DFT results

Calculations on a neutral vacancy on the Ge sublattice in SrAu$_3$Ge (C2/m) (30 atoms per supercell, pure elements as reference) with vdW-DF3-opt2 (remark: doubtful: it includes the strain energy of another functional's geometry) yield a defect formation enthalpy ΔH$_f$ of 1.23 eV.
With DFT-r2SCAN, we obtain for a neutral Cu interstitial in Cd2STe (R3m) (48-atom cell, from the pure elements) a defect formation enthalpy ΔH$_f$ of 1.73 eV.
Calculations on a neutral Al vacancy in Ga3AlAsSb3 (P1) (32-atom cell, from the pure elements) with DFT (LDA) (remark: doubtful: it includes the strain energy of another functional's geometry) yield a defect formation enthalpy ΔH$_f$ of 2.49 eV.
With PET-MAD-S 1.6 (machine-learned potential), we obtain for a neutral Cs-on-K antisite in Cs$_2$K$_2$CdP$_2$ (R$\bar{3}$m) (49 atoms per supercell, pure elements as reference) a defect formation enthalpy ΔH$_f$ of 0.05 eV.
Calculations on a neutral Mo-on-Pd antisite (next to 2 Mg, 2 Mo and 8 Pd) in MgMoPd$_6$ (P4/mmm) (32 atoms per supercell, pure elements as reference) with DFT-r2SCAN yield a defect formation enthalpy ΔH$_f$ of 0.88 eV.
With DFT-PBEsol, we obtain for a neutral Zn-on-Pt antisite in Pt$_2$Cu$_5$Zn (Pbam) (32 atoms per supercell, pure elements as reference) a defect formation enthalpy ΔH$_f$ of 0.62 eV.
With LAK, we obtain for a neutral vacancy on the Ti sublattice (site 2 of 2) in Ti$_4$C$_2$AsSe (P$\bar{6}$m2) (32 atoms per supercell, pure elements as reference) (remark: doubtful: it includes the strain energy of another functional's geometry) a defect formation enthalpy ΔH$_f$ of 4.69 eV.
With BEEF-vdW, we obtain for a neutral C interstitial in TiNi2Si2 (I4/mmm) (25-atom cell, from the pure elements) (remark: doubtful: it includes the strain energy of another functional's geometry) a defect formation enthalpy ΔH$_f$ of 2.01 eV.